DFT results

rhombohedral Ba2MnIr3O12 (R-3m) was studied in r2SCAN meta-GGA, where its Mn quadrupolar coupling constant C_Q (absolute value) equals 5.56 MHz and its frequency of the uppermost Mn NQR line equals 1.67 MHz.
Within r2SCAN meta-GGA, orthorhombic Sr3InAlSi2 (Imm2) is found to have an Al quadrupolar coupling constant C_Q (absolute value) of 2.70 MHz and a frequency of the uppermost Al NQR line of 0.811 MHz.
monoclinic Sr2TmTaO6 (P21/c) was studied in r2SCAN meta-GGA, where its Ta quadrupolar coupling constant C_Q (absolute value) equals 228 MHz and its frequency of the uppermost Ta NQR line equals 46.5 MHz.
Within r2SCAN meta-GGA, rhombohedral Sc2NSe (R-3m) is found to have a N quadrupolar coupling constant C_Q (absolute value) of 0.112 MHz, a frequency of the uppermost N NQR line of 0.084 MHz, an electric field gradient V_zz at Se of 8.04 ×10²¹ V/m² and a quadrupole asymmetry parameter for selenium of 0.00.